First-principles data

crystal, symmetry, case, theory, result
Zn3Sb2As2O6F6, Fmm2, -, r²SCAN+rVV10, average volume per atom 14 Å3/atom
Hf6Ge7Se7, P4/nmm, -, r²SCAN+rVV10, formation energy from the elements -1.0 eV/atom
TlBa2NbO6, Fm-3m, -, r²SCAN, calculated band-gap energy 2.7 eV
Sn3Y5, P63/mcm, -, r²SCAN, K0 66 GPa
Mg4CuO5, I4/m, -, r²SCAN+U, "largest site-resolved magnetic moment 0.70 μB; saturation magnetisation μ_0M_s 0.00 T; lowest energy among non-FM spin configurations, referenced to FM -24 meV per magnetic atom"
YCs2Sb4O12F, R-3, -, HSEsol, calculated direct gap Eg^dir 4.31 eV; density 5.19 g/cm^3; formation energy with respect to competing phases 45 meV/atom
Cd4Nd4Ba4HF, I-4, -, r²SCAN+rVV10, average volume per atom 32 Å3/atom
Nb16Al7C8P, P-6m2, -, r²SCAN, average volume per atom 14 Å3/atom
Hf3CoIrCuInSb2, Pm, (001) surface, r²SCAN, surface energy σ 1.0 J/m2
In15BAs16, I-43m, -, HSEsol, formation energy from the elements -0.3 eV/atom
Ba2LaAlO5, I4/mcm, -, HSE06, calculated band-gap energy 4.6 eV
Cu2ZnSiSe4, Pmn21, interstitial H, "r²SCAN, against HSE06's band edges", "donor ionization energy ΔED from the conduction band edge 1.01 eV; EA − EV 0.67 eV; deepest defect transition level, from the nearer of the VBM and CBM 0.67 eV; ΔE_form(H_i, q = +1) at the VBM 1.26 eV"